DFT results

| Compound | Case | Functional | Remark | Initial-state In 1s binding-energy shift (relative to its element's mean in the defect-free film) [eV] | Initial-state In 1s binding-energy shift (relative to the same atom without the defect) [eV] |
|---|---|---|---|---|---|
| low-density non-crystalline InGaZnO4 (mass density 5.53 g/cm³) | In atom (bonded to 6 O; 2.53 Å from the defect) at interstitial H (charge -1; as H on metal; nearest metals Ga at 1.6 Å, In at 2.5 Å, In at 2.5 Å, Zn at 2.6 Å and Ga at 2.6 Å) | r²SCAN | not checked against measurements; a learned potential made the glass; usually not the lowest form at this charge; without the cell's charged background, about 0.2 eV higher per unit of positive charge; with the core hole its sign may differ | 0.21 | 0.03 |